Bi atom occupying an Ni site in amorphous Ni$_{60}$Nb$_{40}$, site-averaged by RPBE on r2SCAN geometries (remark: not checked against measurements; a learned potential made the glass; only 1 site gave a value; sites were chosen for an easy hop of the host's atom) → solute–vacancy binding energy for an adjacent Ni vacancy (positive = attraction) 0.47 eV, ΔE‡ for the hop into a neighboring Ni vacancy 0.06 eV
Si on Ni's site in amorphous Ni50Zr50, mean over sites by PBEsol on r2SCAN geometries (remark: not checked against measurements; a learned potential made the glass; only 2 sites gave a value; sites were chosen for an easy hop of the host's atom) → solute–vacancy binding energy for an adjacent Ni vacancy (positive = attraction) 0.07 eV, ΔE‡ for the hop into a neighboring Ni vacancy 0.74 eV
Ti on Ni's site in amorphous Ni50Ta50, mean over sites by DFT (r2SCAN) (remark: not checked against measurements; a learned potential made the glass; only 2 sites gave a value; sites were chosen for an easy hop of the host's atom) → solute–vacancy binding energy for an adjacent Ni vacancy (positive = attraction) 0.06 eV